Calculated properties

r2SCAN shifted to the HSE06 gap run on Cs₂FO₃P in Pnma, #62 finished: refractive index along the a axis at 589 nm = 1.56, refractive index for 589 nm light polarised parallel to the b-axis = 1.58, refractive index at 589 nm for light polarized along c = 1.58
r2SCAN meta-GGA run on rubidium uranium fluoride Rb₂UF₈ in Imm2, #44 finished: c-axis hole effective mass = 19 m_e, effective mass of holes in the b direction = 35 m_e, m_h* (∥ a) = 38 m_e
r2SCAN meta-GGA run on intermetallic CaCu₃Ga₂ in Cmcm, #63 finished: real part of the dielectric constant at a wavelength of 633 nm = -11, ε″(633 nm) = 20
r2SCAN + SOC run on AlCl₄H in C2/c, #15 finished: hole-band spin splitting = 0.00 meV, spin-splitting parameter α of the valence band = 0.00 eV Å, spin-orbit-induced spin splitting in the conduction band = 0.00 meV, conduction-band spin-splitting constant α = 0.00 eV Å
r2SCAN meta-GGA run on intermetallic Ni₂Ir in Cmcm, #63 finished: Fermi-level DOS including spin-orbit effects = 1.32 per eV per atom, spin-orbit-corrected cohesive energy E_coh = 5.15 eV atom⁻¹
r2SCAN+rVV10 run on thallium rhodium oxide TlRhO₂ in P2₁/m, #11 finished: cell volume per atom = 14.9 Å^3/atom
r2SCAN meta-GGA run on palladium tin telluride Pd₁₄SnTe in P4/mmm, #123 finished: average volume of palladium atoms by Bader partitioning = 15.5 Å³, average volume of tin atoms by Bader partitioning = 15.1 Å³, average volume of tellurium atoms by Bader partitioning = 17.8 Å³
r2SCAN meta-GGA run on intermetallic TaV₂Ga in P4/mmm, #123 finished: occupation n_4p per Ga atom = 2.6, centroid of the occupied Ga 4p PDOS (E_F = 0) = -2.99 eV
r2SCAN meta-GGA run on intermetallic ScIn₂Ga in P4/mmm, #123 finished: occupation n_3d per Sc atom = 2.0, centroid of the occupied Sc 3d PDOS (E_F = 0) = -1.89 eV, occupation n_5s per In atom = 1.1, centroid of the occupied In 5s PDOS (E_F = 0) = -5.84 eV, occupation n_5p per In atom = 2.1, centroid of the occupied In 5p PDOS (E_F = 0) = -3.72 eV
r2SCAN meta-GGA run on intermetallic Os₂MnAl in Fm3̄m, #225 finished: shortest Os–Al bond length = 2.58 Å, shortest Os–Mn bond length = 2.58 Å
r2SCAN meta-GGA run on intermetallic Sc₂ZnIn in Fm3̄m, #225 finished: shear elastic modulus = 37.8 GPa, Young's modulus E = 97.4 GPa, Poisson ratio (ν) = 0.29, theoretical density = 5.48 g/cm^3, bulk modulus = 77.1 GPa, universal anisotropic index = 3.8
HSE06 hybrid DFT run on cobalt iron aluminum oxide CoFeAlO₄ in P4₁22, #91 finished: computed smallest direct band-gap energy E_g,dir = 3.22 eV